First-principles data

Compound, Case, Functional, Remark, "H_rel (298 K, separated reactants as zero) [kJ mol⁻¹]"
the reactant complex of the gas-phase reaction CH3CH2OH + SiF(OSiH3)3 → HF + Si(OSiH3)3(OCH2CH3), singlet; second reactant: a molecular model of a fluoride; surface modeled: silica, PBE0-D3(BJ)//ωB97X-D3(BJ), not checked against measurements, -28.5
entrance-channel complex of the gas-phase WOF4 + AlH(CH3)2 → WH(O)F3 + Al(CH3)2F exchange reaction, S = 0, ωB97M-V//ωB97X-D3(BJ), not checked against measurements, -99.4
intermediate in the gas-phase ligand-exchange reaction AlF3 + TiCl4 → AlClF2 + TiCl3F, "in the singlet state, with the new bonds and those yet to be cleaved", PW6B95-D3(BJ)//ωB97X-D3(BJ), not checked against measurements, -93.4
reactant complex of the gas-phase protolysis Ni(tmeda)Cl2 + N2H4 → Ni(NH2NH)(tmeda)Cl + HCl, triplet; tmeda: tetramethylethylenediamine, ωB97M-V//ωB97X-D3(BJ) (ωB97X-V for some structures), not checked against measurements, -89.3
intermediate in the gas-phase ligand-exchange reaction RhCl(CO)2 + Al(CH3)3 → Rh(CH3)(CO)2 + Al(CH3)2Cl, "in the singlet state, with the new bonds and those yet to be cleaved", PBE0-D3(BJ)//ωB97X-D3(BJ), not checked against measurements, -167.7
product complex for the gas-phase ligand-exchange reaction InF3 + BH3 → InHF2 + BH2F, S = 0, ωB97M-V//ωB97X-D3(BJ), not checked against measurements, -238.5
reactant complex of the gas-phase protolysis Ir(EtCp)(cod) + HI → Ir(cod)I + EtCpH, "singlet; EtCpH: 1-ethylcyclopentadiene, cod: 1,5-cyclooctadiene", PW6B95-D3(BJ)//ωB97X-D3(BJ), not checked against measurements, -29.5
reactant complex of the gas-phase reaction Mo(MeCp)(CO)2(NO) + C6H5OH → Mo(OC6H5)(CO)2(NO) + MeCpH, "singlet; second reactant: a molecular model of a phenolic hydroxyl; surface modeled: an oxidised carbon mask, or a resist; MeCpH: 1-methylcyclopentadiene", r2SCAN-D4//ωB97X-D3(BJ), not checked against measurements, -32.8
product complex of the gas-phase silylation Ru(EtCp)2 + SiH4 → Ru(EtCp)(SiH3) + EtCpH, singlet; EtCpH: 1-ethylcyclopentadiene, PBE0-D3(BJ)//ωB97X-D3(BJ), not checked against measurements, 30.8
reactant complex of the gas-phase reaction Al(CH3CH(CH3)O)(CH3)2 + SiH(NH2)3 → AlH(CH3)2 + Si(NH2)3(OCH(CH3)2), singlet; second reactant: a molecular model of a hydride on nitride; surface modeled: silicon nitride, r2SCAN-D4//ωB97X-D3(BJ), not checked against measurements, -111.6
product complex for the gas-phase ligand-exchange reaction SiHCl3 + AlH(CH3)2 → SiH2Cl2 + Al(CH3)2Cl, S = 0, PW6B95-D3(BJ)//ωB97X-D3(BJ), not checked against measurements, -112.8
intermediate of the gas-phase ligand exchange Ir(C2H4)2Cp + AlCl3 → Ir(C2H4)2Cl + AlCpCl2, "in the singlet state, with the new bonds and those yet to be cleaved", PBE0-D3(BJ)//ωB97X-D3(BJ), not checked against measurements, -9.3
product complex for the gas-phase ligand-exchange reaction MoI4 + AlH3 → MoHI3 + AlH2I, 2S+1 = 3, PW6B95-D3(BJ)//ωB97X-D3(BJ), not checked against measurements, -131.4
product complex for the gas-phase ligand-exchange reaction MoO2Cl2 + AlI3 → MoO2ClI + AlClI2, S = 0, ωB97M-V//ωB97X-D3(BJ), not checked against measurements, -95.8
intermediate in the gas-phase ligand-exchange reaction NbBr5 + AlI3 → NbBr4I + AlBrI2, "in the singlet state, with the new bonds and those yet to be cleaved", r2SCAN-D4//ωB97X-D3(BJ), not checked against measurements, -69.3
the reactant complex of the gas-phase insertion TiF4 + SiCl2 → Ti(SiCl2F)F3, singlet, ωB97M-V//ωB97X-D3(BJ), not checked against measurements, -38.9
reactant complex of the gas-phase oxidative addition Rh(EtCp)(CO) + HCl → RhH(EtCp)Cl(CO), S = 0, r2SCAN-D4//ωB97X-D3(BJ), not checked against measurements, -68.2
reactant complex of the gas-phase oxygen transfer MoO3 + CO → MoO2 + CO2, S = 0, r2SCAN-D4//ωB97X-D3(BJ), not checked against measurements, -130.3
product complex of the gas-phase silylation Ru(EtCp)(dmpd) + SiH4 → Ru(SiH3)(dmpd) + EtCpH, "singlet; EtCpH: 1-ethylcyclopentadiene, dmpd: 2,4-dimethylpentadienyl", ωB97M-V//ωB97X-D3(BJ), not checked against measurements, 7.5
an intermediate of the gas-phase ligand exchange Ni(tmeda)Cl2 + AlH(CH3)2 → NiH(tmeda)Cl + Al(CH3)2Cl, "triplet, with both the old and the new bonds; tmeda: tetramethylethylenediamine", ωB97M-V//ωB97X-D3(BJ), not checked against measurements, -133.2
intermediate in the gas-phase ligand-exchange reaction SiCl4 + AlH(CH3)2 → SiHCl3 + Al(CH3)2Cl, "in the singlet state, with the new bonds and those yet to be cleaved", r2SCAN-D4//ωB97X-D3(BJ), not checked against measurements, -15.6
product complex of the gas-phase ligand exchange Al(CH3CH(CH3)O)(CH3)2 + Zn(C2H5)2 → Al(C2H5)(CH3)2 + Zn(CH3CH(CH3)O)(C2H5), S = 0, PBE0-D3(BJ)//ωB97X-D3(BJ), not checked against measurements, -90.0
reactant-side complex on the gas-phase abstraction pathway from RhH(CO)4 + H to Rh(CO)4 + H2, spin doublet, ωB97M-V//ωB97X-D3(BJ), not checked against measurements, 0.7
reactant complex of the gas-phase abstraction Ru(CH2CHCHCH2)(PhEt) + CH3 → Ru(cyclo[C(CH2CH2)CHCHCHCHCH])(CH2CHCHCH2) + CH4, doublet; PhEt: ethylbenzene, PBE0-D3(BJ)//ωB97X-D3(BJ), not checked against measurements, -3.1
reactant complex of the gas-phase abstraction Co(tmeda)Cl2 + H → Co(CH3N(CH2)CH2CH2N(CH3)CH3)Cl2 + H2, triplet; tmeda: tetramethylethylenediamine, PW6B95-D3(BJ)//ωB97X-D3(BJ), not checked against measurements, -87.1
the reactant complex of the gas-phase oxidative addition RhCp + NH3 → RhH(NH2)Cp, triplet, ωB97M-V//ωB97X-D3(BJ), not checked against measurements, -99.8
reactant complex of the gas-phase reaction Si(CH3)3(NHSi(CH3)3) + C6H5OH → Si(CH3)3(OC6H5) + Si(CH3)3(NH2), "singlet; second reactant: a molecular model of a phenolic hydroxyl; surface modeled: an oxidised carbon mask, or a resist", ωB97M-V//ωB97X-D3(BJ), not checked against measurements, -31.1
pre-reaction complex of the gas-phase reaction SiCl3(CH2CH2CH3) + Si(OH)(OSiH3)3 → Si(OSiH3)3(OSiCl2(CH2CH2CH3)) + HCl, singlet; second reactant: a molecular model of a lone silanol; surface modeled: silica, PW6B95-D3(BJ)//ωB97X-D3(BJ), not checked against measurements, -30.3
the product complex of the gas-phase ligand exchange Ti(CH3)Cl3 + AlH3 → TiHCl3 + AlH2(CH3), singlet, r2SCAN-D4//ωB97X-D3(BJ), not checked against measurements, -92.9
the product complex of the gas-phase ligand exchange MoI4 + Al(CH3)3 → Mo(CH3)I3 + Al(CH3)2I, triplet, PW6B95-D3(BJ)//ωB97X-D3(BJ), not checked against measurements, -100.8
the product complex of the gas-phase reaction Hf(CH3)2Cp2 + Si(OH)2(OSiH3)2 → Hf(OSi(OH)(OSiH3)2)(CH3)2Cp + CpH, singlet; second reactant: a molecular model of a geminal silanol; surface modeled: silica, PW6B95-D3(BJ)//ωB97X-D3(BJ), not checked against measurements, -39.4
encounter complex in the gas-phase protolytic reaction of ZrF4 with CH3OH yielding Zr(CH3O)F3 and HF, S = 0, PW6B95-D3(BJ)//ωB97X-D3(BJ), not checked against measurements, -76.5